First-principles data

Task: estimate the r2SCAN molecular dynamics result for a primary O recoil in SiO2 (α-quartz form, 0 K, 180-atom system, one knock-on event transferring 17.2 eV in the [1 -0.75 -0.25 0.2] direction to an atom with 2 bonded Si neighbours, aimed 66° away from one, initial line of flight missing the O site 3.0 Å ahead by 1.4 Å) (remark: may be off, as a trajectory didn't conserve energy well).
Answer: time of maximum E_pot 38.5 fs, displacement of the primary knock-on atom from its lattice site at maximum potential energy 3.17 Å, d_min(O–O) reached in the cell 1.28 Å, minimum O–Si distance reached in the cell 1.48 Å and d_min(Si–Si) reached in the cell 2.29 Å

Task: estimate the r2SCAN molecular dynamics result for a primary N recoil in Si3N4 (β-phase Si3N4, 46.9 eV primary knock-on atom from a site off the C_3 axes, 3-fold coordinated by Si, 182-atom simulation cell at 0 K, launched roughly 3° off the direction that compresses one of its bonds, 3° from head-on with a bonded neighbour, 90° to the c-axis, aimed to miss the Si atom 1.7 Å ahead by 0.1 Å, one run).
Answer: time of maximum E_pot 57.2 fs, displacement of the primary knock-on atom from its lattice site at maximum potential energy 0.91 Å, d_min(N–N) reached in the cell 1.35 Å, minimum N–Si distance reached in the cell 1.00 Å and d_min(Si–Si) reached in the cell 2.10 Å

Q: What does r2SCAN molecular dynamics give for a primary C recoil in C (Fd-3m) (E_PKA = 46.9 eV, one run, T = 0 K, 184 atoms, CN = 4 (C), initial velocity along [0.69 1 -0.38], 54° off the PKA→bonded neighbor vector, impact parameter b = 0.8 Å to C 4.3 Å ahead)?
A: The time of maximum E_pot is 24.5 fs, the displacement of the primary knock-on atom from its lattice site at maximum potential energy is 3.42 Å and the d_min(C–C) reached in the cell is 1.08 Å.